DFT results

Q: What does DFT (r2SCAN) give for CoRuSc4 (space group I422)?
A: The a-axis lattice constant is 6.311 Å, the lattice constant c is 5.775 Å, the density is 4.907 g/cm^3, the avg. NN distance r_NN is 2.732 Å, the shortest bond length from Sc to its first coordination sphere is 2.732 Å and the longest Sc–X distance (X = first-shell neighbor) is 2.732 Å.

Q: What does DFT (r2SCAN) give for AlOSc3 (space group Pm-3m) (under biaxial strain of -3% in the (111) plane)?
A: The a-axis lattice constant is 4.322 Å, the density is 3.664 g/cm^3, the avg. NN distance r_NN is 2.330 Å, the shortest bond length from O to its first coordination sphere is 2.161 Å, the longest O–X distance (X = first-shell neighbor) is 2.161 Å and the lattice strain Δd/d_0 of the (111) planes is 1.909 %.

Q: What does DFT-PBEsol give for Pd5Au (space group C2/m)?
A: The a-axis lattice constant is 4.788 Å, the lattice parameter b is 8.291 Å, the lattice constant c is 4.792 Å, the density is 13.50 g/cm^3, the avg. NN distance r_NN is 2.755 Å and the β (conventional cell) is 109.5 °.

Task: estimate the DFT-PBEsol result for ordered Fe3Sn0.5Si0.5 (space group P4/mmm).
Answer: a-axis lattice constant 3.964 Å, lattice constant c 6.046 Å, density 8.423 g/cm^3, avg. NN distance r_NN 2.455 Å, shortest bond length from Fe to its first coordination sphere 2.415 Å and longest Fe–X distance (X = first-shell neighbor) 3.023 Å